DFT results

Compound; Case; Method; Remark; Thermodynamically stable charge state with EF at the 4H-SiC valence band maximum [e]; Most stable charge state when EF lies at the CBM of 4H-SiC [e]
C_i near the SiO2/4H-SiC interface on the polar c-plane faces; 2.4 Å into the 4H-SiC from interface 2, the C face, (000-1), of 4H-SiC against SiO2, bonded to 2 C at charge +2, bonded to 2 C + 2 Si at charge -2; DFT-r2SCAN; "one site in one model; shallow levels aren't counted"; 2; -1